DFT results

With HSE06 hybrid DFT, we obtain for an N dangling bond (backed by two Al and one Ga) with added H near the interface of SiO2 on the polar faces of Al0.25Ga0.75N (1.0 Å into the Al0.25Ga0.75N from interface 2, the N face, (000-1), of Al0.25Ga0.75N against SiO2) (remark: one site in one model; shallow levels aren't counted; a lower structure may be missing) a stable charge from the valence band maximum to the conduction band minimum of Al0.25Ga0.75N of 0.00 e. Calculations on an O vacancy with added 2 F near the interface of Al2O3 on Al0.25Ga0.75N(0001) (1.1 Å into the amorphous Al2O3 from interface 2, the N face, (000-1), of Al0.25Ga0.75N against Al2O3) with HSE06 hybrid DFT (remark: one site in one model; shallow levels aren't counted) yield a stable charge from the valence band maximum to the conduction band minimum of Al0.25Ga0.75N of 0.00 e.